First-principles data

Task: estimate the hybrid DFT (HSE06) result for the Fe_V defect in Nb4VC2N3 in P3m1 (on 1 of 4 sublattice sites).
Answer: substitutional energy 3.2 eV

Q: What does DFT (PBEsol) give for the Ti_Cu defect in stannite Cu2HgSnSe4 (on 1 of 8 sublattice sites)?
A: The substitutional energy is -0.4 eV.

Q: What does N12 give for the Cd_In defect (site 1 of 2) in CaIn6Sn in P4/mmm (on 1 of 24 sublattice sites)?
A: The substitutional energy is 0.1 eV.

Q: What does PET-MAD-S 1.6 (machine-learned potential) give for the Si_Al defect (next to 6 Al, 2 Nb and 4 Ti) in Ti4NbAl5 in Cm (on 1 of 15 sublattice sites)?
A: The substitutional energy is 0.1 eV.

Task: estimate the DFT (PBEsol) result for the I_S defect in galena (lead sulfide) (on 1 of 16 sublattice sites) (remark: doubtful).
Answer: substitutional energy 0.8 eV

Q: What does DFT (LDA) give for Cl substituting for Te in rock-salt SnTe in Fm-3m (1 in 16)?
A: The substitutional energy is -0.3 eV.

Q: What does hybrid DFT (HSE06) give for the Lu_Ba defect in monoclinic Ba2BiTaO6 (on 1 of 6 sublattice sites)?
A: The substitutional energy is 0.3 eV.

Q: What does DFT (PBEsol) give for the P_S defect (next to 1 Mg and 3 Mn) in Mg2CrMn3S8 in R-3m (on 1 of 16 sublattice sites)?
A: The substitutional energy is 1.0 eV.

Task: estimate the DFT (r2SCAN) result for the Ga_Fe defect (site 1 of 2) in Cs7Fe4F15 in P21/c (on 1 of 8 sublattice sites).
Answer: substitutional energy 0.6 eV

Task: estimate the DFT (PBEsol) result for the Ti_Zr defect (site 2 of 2) in Zr2Ta2WC5 in Cm (on 1 of 6 sublattice sites).
Answer: substitutional energy 0.2 eV

Q: What does vdW-DF3-opt1 give for Mg substituting for Ca in Ca3YAu4 in Im-3m (1 in 12)?
A: The substitutional energy is 0.6 eV.

Q: What does mBEEF give for the As_P defect in Ti4P3 in I-43d (on 1 of 12 sublattice sites)?
A: The substitutional energy is 0.6 eV.

Task: estimate the PET-OMat-S (machine-learned potential) result for the Zn_Sn defect in NiAs-type PtSn (on 1 of 24 sublattice sites).
Answer: substitutional energy 0.5 eV

Task: estimate the r2SCAN+rVV10 result for the Zn_Cu defect (5-fold site) in CaCu2As2 in Cmme (on 1 of 12 sublattice sites).
Answer: substitutional energy 0.1 eV

Task: estimate the DFT (PBEsol) result for the Zn_Li defect in rubidium lithium molybdate in Cc (on 1 of 4 sublattice sites).
Answer: substitutional energy 3.4 eV

Task: estimate the PET-OMAD-S (machine-learned potential) result for the B_Ge defect (site 2 of 2) in Ge2Si3C3 in Pm (on 1 of 8 sublattice sites).
Answer: substitutional energy -0.2 eV